Simulation summary

[HSE06@PBE] ZrHfSiO6 in P1: calculated bandgap energy = 6.34 eV
[PW91] Si6GeC5 in Pm: calculated bandgap energy = 0.00 eV
[PBE0@PBE] Sn2Pb2Rb2O7 in P-3: calculated bandgap energy = 4.62 eV
[PBEsol] ScInN2, (100) film, about 10 Å thick ({110} on the underlying cubic axes), with Al for the outermost Sc: calculated bandgap energy = 0.00 eV
[r2SCAN+rVV10] GaInS2 in R3m, nanosheet, 2-layer slab: calculated bandgap energy = 1.82 eV
[PBE] Al2CuIr, (110) thin film, approximately 8 Å thick, with Ta on the outermost Al sites: calculated bandgap energy = 0.00 eV
[PBEsol] Ir2Cu in I4/mcm, (101) surface, 8.8 Å film: calculated bandgap energy = 0.00 eV
[PBE0@PBE] HfZrS4 in C2/m, sheet, 2 layers: calculated bandgap energy = 2.63 eV
[rev-vdW-DF2] YTe3 (yttrium tritelluride) in Cmcm: calculated bandgap energy = 0.00 eV
[PBEsol] Sr2H3NO6 in P-62m: calculated bandgap energy = 2.73 eV
[HSE06@PBE] beta-silicon nitride, (0001) surface, t_film = 5.9 Å: calculated bandgap energy = 3.64 eV [observed: bulk Si3N4 (amorphous): band gap = 5.0 eV (298 K)]
[HSE03] hexagonal-diamond germanium in P63/mmc, (10-10) surface, d_slab = 13.8 Å, hydrogen termination: calculated bandgap energy = 0.93 eV